| crystal | symmetry | functional | result | experimental value |
|---|---|---|---|---|
| LaBiSe3 | Pnma | PBE | crystallographic density D$_x$ 6.72 g/cm³; energy relative to competing phases 38 meV/atom; cohesion energy 4.10 eV/atom | - |
| RbGaS2 | C2/c | PBE | crystallographic density D$_x$ 2.97 g/cm³; energy relative to competing phases 24 meV/atom; cohesion energy 3.42 eV/atom | - |
| tetragonal CuMg$_2$O$_2$Cl$_2$ | #139 | r2SCAN | crystallographic density D$_x$ 3.27 g/cm³; energy relative to competing phases 374 meV/atom; cohesion energy 3.87 eV/atom | - |
| hexagonal Li$_2$Gd$_2$InSn | #187 | r2SCAN | crystallographic density D$_x$ 6.43 g/cm³; energy relative to competing phases 36 meV/atom; cohesion energy 3.36 eV/atom; N(E$_F$) 0.43 per eV per atom | - |
| orthorhombic LiLu$_3$Mg$_2$Ga$_3$ | #38 | r2SCAN | crystallographic density D$_x$ 7.05 g/cm³; energy relative to competing phases -3 meV/atom; cohesion energy 3.44 eV/atom; N(E$_F$) 0.46 per eV per atom | - |
| LiMn2O4 | Imma | r2SCAN+U | crystallographic density D$_x$ 4.26 g/cm³ | LiMn2O4 (spinel, Fd-3m): density = 4.2 g/cm³ |
| HgCdTe2 | Cmmm | r2SCAN+rVV10 | crystallographic density D$_x$ 6.45 g/cm³; cohesion energy 2.05 eV/atom | - |
| cubic Ag$_3$Sb | #225 | r2SCAN | crystallographic density D$_x$ 9.36 g/cm³; cohesion energy 2.67 eV/atom; N(E$_F$) 0.234 per eV per atom | Ag3Sb (phase not stated): density = 9.88 g/cm³ |
| Na2Ag(CN)3 | Cm | r2SCAN | crystallographic density D$_x$ 2.54 g/cm³; energy relative to competing phases 221 meV/atom; cohesion energy 4.79 eV/atom | - |
| tetragonal Na$_4$PbS$_4$ | #114 | r2SCAN | crystallographic density D$_x$ 3.26 g/cm³; energy relative to competing phases 9 meV/atom; cohesion energy 3.12 eV/atom | - |
| NbReGa8 | Pm-3m | r2SCAN | crystallographic density D$_x$ 6.87 g/cm³; energy relative to competing phases 36 meV/atom; cohesion energy 3.84 eV/atom; N(E$_F$) 0.10 per eV per atom | - |
| orthorhombic UNb$_2$B$_4$ | #71 | PBEsol | crystallographic density D$_x$ 9.69 g/cm³; N(E$_F$) 0.54 per eV per atom | - |
| orthorhombic BaMnAs$_2$ | #44 | r2SCAN | crystallographic density D$_x$ 5.51 g/cm³; energy relative to competing phases 18 meV/atom; cohesion energy 3.72 eV/atom | - |
| hexagonal LiLuSi | #189 | r2SCAN | crystallographic density D$_x$ 6.23 g/cm³; energy relative to competing phases -60 meV/atom; cohesion energy 4.15 eV/atom; N(E$_F$) 0.07 per eV per atom | - |
| orthorhombic TlWSbO$_6$ | #46 | r2SCAN | crystallographic density D$_x$ 7.35 g/cm³; energy relative to competing phases -32 meV/atom; cohesion energy 5.13 eV/atom | - |
| orthorhombic Mn$_2$O$_2$F | #74 | r2SCAN | crystallographic density D$_x$ 4.86 g/cm³; energy relative to competing phases 50 meV/atom; cohesion energy 4.88 eV/atom; N(E$_F$) 0.21 per eV per atom | - |